Computed values

With r2SCAN on HSE06 geometries, we obtain for Ag on Si's site next to interstitial H in diamond cubic Si (space group Fd-3m) (charge 0, spin 1, about C3v symmetry, nucleus: Ag with 1 H at 1.96 Å and 3 Si at 2.43 to 2.44 Å, part of the defect, 2.43 Å from the atom with the most spin) (remark: transition-metal guests' couplings missed their lab check; not fully relaxed; the orbital term is left out, and may be large) a silver-107 anisotropic hyperfine interaction parameter b (with A∥ = a + 2b) of 9.89 MHz.